DFT-r2SCAN gives ZnO (P42/mnm) (remark: doubtful: it includes the strain energy of another functional's geometry) an energy difference ΔE with respect to the wurtzite phase of 33.05 meV/atom.
DFT-r2SCAN predicts that CdS (P-6m2) (remark: doubtful: it includes the strain energy of another functional's geometry) has an energy difference ΔE with respect to the wurtzite phase of 309.9 meV/atom.
PET-MAD-S 1.6 (machine-learned potential) gives rock-salt GaN (Fm-3m) an energy difference ΔE with respect to the wurtzite phase of 466.0 meV/atom.
DFT-r2SCAN predicts that rock-salt CuCl (remark: doubtful: it includes the strain energy of another functional's geometry) has an energy difference ΔE with respect to the wurtzite phase of 110.1 meV/atom.
PET-OMat-S (machine-learned potential) predicts that InSb has an energy difference ΔE with respect to the wurtzite phase of 0.03 meV/atom.